Task: estimate the DFT-PBEsol result for Au₂CuSi [#123].
Answer: K_0 150 GPa

Q: What does HISS give for YTaGe [#129]?
A: The theoretical VBM–CBM gap is 0.0 eV.

Q: What does MACE-MPA-0 (machine-learned potential) give for KRbAl₂O₄ [#82]?
A: The polycrystalline shear modulus in the Voigt-Reuss-Hill approximation is 31.33 GPa, the Young's modulus E in the Hill approximation is 81.60 GPa, the highest phonon frequency at q = 0 for the cell used in the calculation is 835.5 cm-1, the alloy formation enthalpy from the I-42d parent compounds RbAlO₂ and KAlO₂ is 3.639 meV atom⁻¹, the Poisson's ratio from the Hill-averaged bulk and shear moduli is 0.302 and the longitudinal acoustic velocity (polycrystalline average) is 5.854 km s⁻¹.

Task: estimate the vdW-DF3-opt2 result for LaSi2Al2 [I4/mmm] (on the lattice of LaGa2Al2).
Answer: theoretical VBM–CBM gap 0.0 eV

Task: estimate the GFN1-xTB (tight binding) result for Al3P2As [Imm2].
Answer: lowest zone-centre optic mode frequency (negative when imaginary) 88.18 cm-1

Task: estimate the HISS result for Cd2SnPbAs4 [I-42m].
Answer: theoretical VBM–CBM gap 0.0 eV

Task: estimate the PBEsol+DMFT result for MnCo₂Sn₃ [#65] ((100) biaxial strain, ε = +1%).
Answer: largest paramagnetic-state d-shell local moment at long times 3.032 μ_B and max. d-shell μ_inst 3.272 μ_B

Task: estimate the DD-RSH-CAM result for LuNbS4 [C2/c].
Answer: theoretical VBM–CBM gap 0.8 eV

Q: What does DFT-PBEsol give for LiTaRuSn [#216]?
A: The ΔE_f is -0.4 eV atom⁻¹.

Q: What does DFT-PBEsol give for Sr2RuCuSi2 [P-4m2]?
A: The K_0 is 30 GPa.

Task: estimate the r2SCAN+SOC result for Si₂CGe [#115] (uniaxial strain ε = -1% along [100]).
Answer: density of states within about 0.2 eV of the Fermi energy 0.047 states/eV per atom

Q: What does DFT-r2SCAN give for KRhTe₂ [#164]?
A: The unit cell dimension a is 4.100 Å, the c is 7.766 Å, the calculated density is 5.834 g/cm^3 and the mean nearest-neighbour distance is 2.901 Å.

Q: What does DFT-HSE06 give for indium tantalate [#65]?
A: The unit cell dimension a is 6.747 Å, the lattice constant b is 6.998 Å, the c is 3.140 Å, the calculated density is 8.059 g/cm^3, the mean nearest-neighbour distance is 2.001 Å and the shortest bond length from In to its first coordination sphere is 2.117 Å.

Q: What does TPSS give for bismuth oxytelluride [#139] (+1.6% equibiaxial strain in (001), other strain components zero)?
A: The density of states within about 0.2 eV of the Fermi energy is 0.062 states/eV per atom, the strain energy is 6.497 meV atom⁻¹ and the average in-plane stress (tensile positive) is 3.183 GPa.

Q: What does DFT-r2SCAN give for NbRu₄Al₃ [#47]?
A: The unit cell dimension a is 3.069 Å, the lattice constant b is 4.282 Å, the c is 8.488 Å, the calculated density is 8.607 g/cm^3 and the mean nearest-neighbour distance is 2.601 Å.

Task: estimate the DFT-r2SCAN result for CaMg₃O₂S₂ [#5].
Answer: reciprocal of the direction-averaged inverse hole effective mass 2.644 m₀